Task: estimate the rev-vdW-DF2 result for free-standing GaS monolayer with an N adatom (remark: the same atoms are lower as another defect; such values missed their lab check).
Answer: trap level Et − Ev (1+/0) -0.04 eV, trap depth Ec − Et (1+/0) 2.47 eV, position of the +1/0 defect transition level relative to E_vac -6.49 eV, trap level Et − Ev (0/1-) 1.56 eV, trap depth Ec − Et (0/1-) 0.87 eV and position of the 0/-1 defect transition level relative to E_vac -4.89 eV

Task: estimate the PBEsol on r2SCAN geometries result for Pt dissolved interstitially in amorphous silicon nitride SiN:H with 20% H (mean over the most stable site of each cell) (remark: not checked against measurements; the glass is a bond-switching model; charge or spin leaves the guest in some cells; an electronic state is unsure).
Answer: trap level Et − Ev (2+/0) 0.39 eV

Q: What does HSE give for palladium substituting for silicon in Si2CN4 [Aea2] (remark: less sure for a partly filled d or f shell; the carriers may be the host's own; a charge may not be stable; the host's gap may be too narrow)?
A: The trap level Et − Ev (2-/3-) is 4.59 eV and the trap depth Ec − Et (2-/3-) is 1.19 eV.

Task: estimate the HSE result for boron substituting for selenium in MgZn7Se8 [F-43m] (ordered alloy, 16e Wyckoff site, 4-fold Zn coordination, average bond length 2.47 Å) (remark: a charge may not be stable; the host's gap may be too narrow).
Answer: trap level Et − Ev (1+/0) 1.03 eV, trap depth Ec − Et (1+/0) 1.47 eV, trap level Et − Ev (0/1-) 1.19 eV and trap depth Ec − Et (0/1-) 1.31 eV

Q: What does r2SCAN+rVV10 give for Pt on W's site in free-standing monolayer 2H-WSe2 (remark: such values missed their lab check)?
A: The trap level Et − Ev (1+/0) is 0.17 eV.

Q: What does DD-r2SCAN give for lanthanum substituting for zirconium complexed with the oxygen vacancy in m-ZrO2 (minimum-energy configuration at every charge state) (remark: not checked against measurements)?
A: The trap level Et − Ev (1+/0) is 4.29 eV, the pressure coefficient of the energy separation from the VBM up to the (+1/0) level is 2 meV/GPa and the rate of change with pressure of EC − ET for the (+1/0) level is 0 meV/GPa.

Task: estimate the HSE result for selenium substituting for oxygen in zeta-Nb2O5 (8f Wyckoff site, 2 Nb neighbours, mean distance 1.94 Å) (remark: the host's gap is unsure).
Answer: trap level Et − Ev (4+/2+) 2.80 eV, trap depth Ec − Et (4+/2+) 1.29 eV, trap level Et − Ev (2+/0) 2.82 eV and trap depth Ec − Et (2+/0) 1.26 eV

Task: estimate the HSE result for Ga on Al's site next to a vacancy of Al in wurtzite AlN [P63mc] (net spin 2 μB at charge -1 and 1 μB at charge -2).
Answer: trap level Et − Ev (1-/2-) 2.36 eV and trap depth Ec − Et (1-/2-) 3.23 eV